{"compound": "stannite Ag2CdGeSe4", "space_group": "I-42m", "system": "antimony dopant on a germanium site", "method": "r2SCAN+rVV10 with HSE06 band edges", "no. of unpaired e⁻ (charge +1)": 0.00, "no. of unpaired e⁻ (charge 0)": 1}
{"compound": "tetragonal copper cadmium germanium selenide", "system": "indium dopant on a cadmium site", "method": "DD-RSH-CAM", "E(+/0) - E_VBM [eV]": 1.21, "E_CBM - E(+/0) [eV]": 0.00}
{"compound": "B3 beryllium sulfide", "system": "fluorine dopant on a sulfur site", "method": "r2SCAN with HSE06 band edges", "remark": "further charges may be stable", "no. of unpaired e⁻ (charge +1)": 0.00, "no. of unpaired e⁻ (charge 0)": 1}
{"compound": "Sr2InNbO6", "space_group": "P21/c", "system": "Mg on In's site", "method": "r2SCAN with HSE06 band edges", "remark": "further charges may be stable", "luminescence band width at 300 K for capture of an electron by the defect with charge 0 [eV]": 0.68}
{"compound": "HoRh", "space_group": "Pm-3m", "system": "(100) surface, ending in Ho over Rh", "method": "r²SCAN", "vacuum work function [eV]": 3.48}
{"compound": "magnesium oxide", "space_group": "Fm-3m", "system": "interstitial zirconium diffusion, rock-salt, charge state +4", "method": "HSE06", "remark": "1 of the search's elastic bands or relaxations gave no result, which could hide a lower path; r2SCAN's barrier changed by -0.43 eV from the smaller supercell to the larger, so it may not be converged in the cell's size", "3D migration energy barrier Em [eV]": 3.89}
{"compound": "BaSrSi(101) slab", "space_group": "Pnma", "system": "top layer Ba, then Si, from the bulk band edges", "method": "r²SCAN", "IP [eV]": 2.23}
{"compound": "MgZn3O4(010) slab", "space_group": "Pmn21", "system": "top layer Zn2O2, then MgZnO2, from the bulk band edges", "method": "r²SCAN", "electron affinity χ [eV]": 4.48}
{"compound": "Cu2CdSnTe3S", "space_group": "I-42m", "system": "disordered solid solution", "method": "HSE06", "computed energy gap [eV]": 0.70}
{"compound": "Li2Mg2(SO4)3", "space_group": "Pbcn", "system": "copper dopant on a magnesium site, in the growth that favours it most", "method": "r2SCAN with HSE06 band edges", "E_form (EF at midgap) [eV]": 0.58}
{"compound": "zirconium silicate", "space_group": "I41/amd", "system": "interstitial cobalt diffusion, zircon-type, charge state +3", "method": "HSE06", "remark": "At the highest saddle the closed shell isn't the lowest electronic state; If the spin changes on the way, to 4 unpaired electrons, the barrier in r2SCAN could be as low as 1.07 eV; If the spin changes on the way, to 4 unpaired electrons, the barrier in HSE06 could be as low as 0.86 eV; If the spin changes on the way, to 2 unpaired electrons, the barrier in r2SCAN in the smaller cell could be as low as 1.23 eV", "migration energy barrier along the [0 0 1] direction [eV]": 2.00}
{"compound": "CuCoF4(110) slab", "space_group": "Cmmm", "system": "top layer half a layer of Cu, then F, from the bulk band edges", "method": "r2SCAN+U", "electron affinity χ [eV]": 5.95}